Computed values

According to DFT (r2SCAN), ordered Nb0.5Ta0.5N (Pmm2) has an energy relative to the P-6m2 ordering with 25% unlike pairs of -0.996 meV atom⁻¹.